First-principles data

[DFT (r2SCAN)] RuZr₄N₂ (space group Cmcm): unscreened plasma energy of free electrons = 3.15 eV, least unscreened plasma energy over polarisations = 2.63 eV, lowest plasmon = 13.84 eV, plasmonic quality −ε1/ε2 at 633 nm = 0.09, sunlight absorbed by an opaque piece = 45 %, daylight through a 10 nm film = 28 %
[r²SCAN+rVV10 shifted to the HSE06 gap] UPb₂Rb₂Se₆ (space group C2/m): refractive index at long wavelengths = 2.56, electronic permittivity = 6.57, refractive index at 589 nm = 3.05, birefringence at long wavelengths = 0.400, birefringence at 589 nm = 0.854, onset of direct absorption at 1 per μm = 2.23 eV
[hybrid DFT (HSE06)] Lu₂Cs₂Sb₂S (space group I4/mmm): theoretical band gap = 0.0 eV
[DFT (r2SCAN)] Cr₂AcNaO₈ (space group I-4m2): electrons per atom (filled shells, Cr 3d) = 3.9, band centre from the valence band top (filled shells, Cr 3d) = -3.44 eV, electrons per atom (filled shells, Ac 6d) = 1.0, band centre from the valence band top (filled shells, Ac 6d) = -2.57 eV, electrons per atom (filled shells, Ac 5f) = 0.4, band centre from the valence band top (filled shells, Ac 5f) = -1.83 eV
[DFT (r2SCAN)] Al₉Mn₂ (space group P2₁/c): energy of formation = -0.1 eV per atom
[DFT (r2SCAN)] NiMo₃ (space group Cmmm): plasma frequency = 6.54 eV, rms Fermi velocity = 5.19 ×10⁵ m/s, resistivity times mean free path = 6.74 ×10⁻¹⁶ Ω m², lowest plasma frequency = 5.73 eV, highest plasma frequency = 7.02 eV, resistivity times mean free path along best axis = 5.92 ×10⁻¹⁶ Ω m²
[DFT (r2SCAN)] RhZr₂Y (space group P4mm): net moment = 0.2 μB per atom
[r²SCAN shifted to the HSE06 gap] Cs3Y2(NH2)9 (space group R-3c): refractive index at long wavelengths = 1.71, electronic permittivity = 2.91, refractive index at 589 nm = 1.74, birefringence at long wavelengths = 0.007, birefringence at 589 nm = 0.007, Abbe number = 33